Computed values

crystal; case; method; remark; shortest bond from adsorbate B to surface N [Å]
BMe3 adsorbed on bare cubic TaN(100), distorted; coverage 0.65 per nm², intact; vdW-DF2; "the thin slab distorts; the surface is metastable, as it has a lower form"; 1.67
BCl₃ adsorbed on the clean TiN(100) surface; non-dissociative adsorption, θ = 0.86 nm⁻²; vdW-DF2; -; 1.45